Calculated properties

Compound	Symmetry	Method	Result
C<sub>10</sub>H<sub>6</sub>BrNO<sub>2</sub>	P-1, no. 2	r2SCAN+rVV10	m<sub>h</sub>* at 8° from [1−1−1] 2.4 m_e; effective hole mass along a direction 16° from the a axis 4.5 m_e; m<sub>h</sub>* at 10° from [01−1] 17 m_e
BaCuSi	P2<sub>1</sub>3, no. 198	r2SCAN	orbital-resolved DOS at E<sub>F</sub> for Ba 5d (eV⁻¹ per Ba atom) 0.44; orbital-resolved DOS at E<sub>F</sub> for Cu 3d (eV⁻¹ per Cu atom) 0.14; orbital-resolved DOS at E<sub>F</sub> for Si 3p (eV⁻¹ per Si atom) 0.64
La2AuAl2	C2/m	r2SCAN	volume-normalized absorption cross section of a small nanosphere in water (400–700 nm) 19 μm²/μm³; volume-normalized absorption cross section of a small nanosphere in water (700–1350 nm) 5.8 μm²/μm³
Ca<sub>2</sub>ReN<sub>3</sub>	C2/c, no. 15	HSE06	theoretical fundamental gap including spin–orbit effects 0.00 eV
Cd<sub>3</sub>SnS<sub>2</sub>F<sub>6</sub>	C2/m, no. 12	r2SCAN	splitting of the top two valence bands 0.01 eV
YRhPdGe<sub>2</sub>	I-4m2, no. 119	r2SCAN	cell volume per atom 18 Å^3/atom
Ca2LaInTe4	P2/m	r2SCAN+rVV10	imaginary part of the dielectric constant due to interband transitions at 0.5 eV 0.05; imaginary part of the dielectric constant due to interband transitions at 0.75 eV 0.24; imaginary part of the dielectric constant due to interband transitions at 1 eV 0.28; imaginary part of the dielectric constant due to interband transitions at 1.25 eV 0.17; imaginary part of the dielectric constant due to interband transitions at 1.5 eV 0.56; imaginary part of the dielectric constant due to interband transitions at 2 eV 2.9
YAlIrO<sub>6</sub>	P-31c, no. 163	r2SCAN	bulk modulus 169 GPa